[r2SCAN+rVV10] Ba3Ta2S7 (I4/mmm): incompressibility = 81 GPa
[DFT (r2SCAN)] alpha-Cu3V2O8: effective mass of holes at 3° to the b-axis = 3.2 m0, mh at 8° to the (100) plane normal = 10 m0, hole effective mass mh* at 3° from the (001) normal = 34 m0
[DFT (r2SCAN)] PaPtBe (P63/mmc): Pa-6d N(EF) per eV per Pa atom = 0.44, Pa-5f N(EF) per eV per Pa atom = 1.21, Pt-5d N(EF) per eV per Pt atom = 0.11
[DFT (r2SCAN)] Nb6Mo5Fe (Immm): Nb 4d orbital occupancy per atom = 4.2, mean energy of the filled niobium 4d states measured from the Fermi level = -2.21 eV, Mo 4d orbital occupancy per atom = 5.3, mean energy of the filled molybdenum 4d states measured from the Fermi level = -2.10 eV, Fe 3d orbital occupancy per atom = 6.7, mean energy of the filled iron 3d states measured from the Fermi level = -2.19 eV
[DFT (r2SCAN)] Y5Ir4Pd (P4/mmm): real part of the dielectric function at 633 nm = -8.6, imaginary part of the relative permittivity at 633 nm = 10
[DFT (r2SCAN)] Cu2MnZrS4 (I-42m): spacing between the uppermost valence band and the next one of like spin = 0.00 eV
[r2SCAN+rVV10] Tl4SmDy3S8 (R-3m): electron effective mass in the ab plane = 1.3 m0, me*[001] = 0.75 m0
[r2SCAN+rVV10] C4H4O3N2 (P-1): N 2p orbital occupancy per atom = 3.2, DOS-weighted average of E − E_VBM over occupied N 2p states = -6.05 eV
[DFT (r2SCAN)] ordered Sr0.5Ca0.5RhSi (P4mm): minimum Rh–Si interatomic distance = 2.38 Å, minimum Ca–Si interatomic distance = 3.09 Å, minimum Sr–Si interatomic distance = 3.23 Å
[DFT (r2SCAN)] Pd5CuSb (P4/mmm): mean Bader atomic volume of palladium = 16.9 Å³, mean Bader atomic volume of copper = 11.7 Å³, mean Bader atomic volume of antimony = 18.0 Å³
[r2SCAN+rVV10] Cs2NpBr5Cl (I4mm): average volume per atom = 36.0 Å^3/atom
[DFT (r2SCAN)] Ca2CoB10 (Pbam): B–B nearest-neighbor distance = 1.68 Å, minimum Co–B interatomic distance = 2.07 Å, minimum Ca–B interatomic distance = 2.86 Å
[r2SCAN+rVV10] Eu2Cl5 (C2/c): enthalpy of formation = -2.71 eV atom⁻¹
[DFT (r2SCAN)] Pd5HgP (P4/mmm): enthalpy of formation = -0.41 eV atom⁻¹
[DFT (r2SCAN)] K4CdF6 (R-3c): basal-plane hole effective mass = 13 m0, hole effective mass along [001] = 11 m0
[DFT (r2SCAN)] Pd8Ga2Se (C2/m) (remark: metallic, and in good metals electrons carry most of the heat): Pugh's ratio B/G = 4.91, longitudinal sound velocity = 4.24 km s⁻¹, S-wave velocity VS = 1.70 km s⁻¹, average speed of sound = 1.92 km s⁻¹, ΘD = 230 K, κph,min = 0.69 W m⁻¹ K⁻¹